Calculations on a Cl atom (bonded to Ge of the surface) of reacted ClF3 (split into Cl (on Ge) and 3 × F (on Si)) on bare Si$_{0.5}$Ge$_{0.5}$(100) slab with surface dimers buckled in a p(2 × 2) pattern (θ = 0.82 nm⁻²) with r2SCAN ΔSCF on r2SCAN+rVV10 geometries (remark: not checked against measurements; one random arrangement of the alloy; other products may be lower) yield a core-level Cl 2p3/2 binding-energy shift (relative to Cl bonded to 3 F in gaseous ClF3) of -9.55 eV, an initial-state part of the Cl 2p3/2 shift (relative to Cl bonded to 3 F in gaseous ClF3) of -6.60 eV and a final-state (screening) part of the Cl 2p3/2 shift (relative to Cl bonded to 3 F in gaseous ClF3) of -2.95 eV.
Calculations on a Cl atom (bonded to Mo, and to In of the surface) of intact adsorbed MoO2Cl2 on C-type (bixbyite) In$_2$O$_3$(111) without adsorbates (θ = 0.56 nm⁻²) with r2SCAN ΔSCF on r2SCAN+rVV10 geometries (remark: not checked against measurements; at best metastable, as a reacted form is lower) yield a core-level Cl 2p3/2 binding-energy shift (relative to Cl bonded to Mo in gaseous MoO2Cl2) of -2.01 eV, an initial-state part of the Cl 2p3/2 shift (relative to Cl bonded to Mo in gaseous MoO2Cl2) of -0.58 eV and a final-state (screening) part of the Cl 2p3/2 shift (relative to Cl bonded to Mo in gaseous MoO2Cl2) of -1.43 eV.